Computed values

Q: What does HSE06 on r2SCAN geometries give for an O atom (bonded to 2 In, 1 Ga and 1 Zn; 3.46 Å from the defect) at interstitial H (charge -1; as H on metal; nearest metals Zn at 1.6 Å, Zn at 1.7 Å, In at 3.2 Å, In at 3.2 Å and Ga at 3.3 Å) in amorphous InGaZnO4 (remark: such values missed their lab check; a learned potential made the glass; usually not the lowest form at this charge)?
A: The oxygen-17 quadrupolar coupling C_Q is -1.94 MHz.